{"compound": "molybdenum monocarbide", "space_group": "P-6m2", "system": "one added atom of gold, having replaced one C by kick-out, that C pushed off its site", "method": "r²SCAN", "Bader charge on Au [e]": -0.57, "local magnetic moment on Au [μ_B]": 0, "relaxation volume [Å3]": 22.4, "shortest gold-carbon distance [angstrom]": 2.04, "shortest gold-molybdenum distance [angstrom]": 2.36}
{"compound": "zirconium disilicide", "space_group": "Cmcm", "system": "interstitial Au", "method": "r²SCAN", "Bader charge on Au [e]": -2.11, "local magnetic moment on Au [μ_B]": 0, "relaxation volume [Å3]": 22.2, "shortest gold-silicon distance [angstrom]": 2.38, "shortest gold-zirconium distance [angstrom]": 2.93}
{"compound": "zirconium carbide", "space_group": "Fm-3m", "system": "vacancy-mediated Au diffusion, replacing zirconium, with a zirconium-site vacancy as its partner", "method": "r²SCAN", "q_Bader(Au) at the transition state [e]": 0.03, "m_Au at the TS [μ_B]": 0.01, "relaxation volume at the saddle point [Å3]": 8.1, "minimum Au-C distance at the transition state [angstrom]": 2.01}